First-principles data

compound  space group  theory  volume [Å³ per atom]
rhombohedral LaY$_3$  R$\bar{3}$m  DFT (r2SCAN)  35.0
orthorhombic Mg$_8$Ni$_2$In$_3$  Cmmm  DFT (r2SCAN)  21.1
monoclinic TlMn$_3$O$_8$  C2/m  r2SCAN+U  13.9
SrRu2IrGa4  R-3m  DFT (r2SCAN)  17.8